one-shot HSE06 on r2SCAN+rVV10 orbitals and geometries gives a substrate-free ZrO2 film with a thickness of 6 cation layers, cut parallel to the (001) plane of the polar Pca21 crystal (polar axis along c, 1×2 cell of 53 Å² with 2 Al on Zr sites in the middle layers, 1 O vacancy, and 2 each of OH⁻ added on the positive face and H⁺ on the negative face) (remark: not checked against measurements; the doped film is only metastable) a solution energy (taking up corundum and giving off monoclinic ZrO2) of 0.897 eV per Al.
r2SCAN on r2SCAN+rVV10 geometries gives an M-phase (P21/c) HfO2 (-111) film with 6 layers of metal ions and vacuum on both sides (bare, doped with 1 Al for Hf and 1 F for O per 44 Å² cell, dopants in the outermost cation layer) (remark: not checked against measurements) a solution energy (taking up corundum and HF and giving off monoclinic HfO2 and H2O) of -0.602 eV per Al and a change on doping in the vacuum-level step (face near the dopants minus far face) of -0.07 eV.